Computed values

r2SCAN+rVV10 gives one Cr atom on free-standing pristine monolayer h-BN, at 2% biaxial tension (where it lands) a Bader charge of Cr of 0.12 e, a Hirshfeld moment of Cr of 5.62 μB, a net spin moment of 6 μB and a shortest Cr-N distance of 2.56 Å.

DFT-r2SCAN gives Cr diffusing by the vacancy mechanism in hexagonal tantalum diboride (P6/mmm, No. 191) (on Ta's site, paired with a vacancy of Ta) a Bader charge of Cr (in the lowest state) of 1.08 e, a magnetic moment of Cr (in the lowest state) of 2.76 μB, a relaxation volume (in the lowest state) of -6.3 Å³, a shortest Cr-B distance (in the lowest state) of 2.40 Å and a shortest Cr-Ta distance (in the lowest state) of 3.09 Å.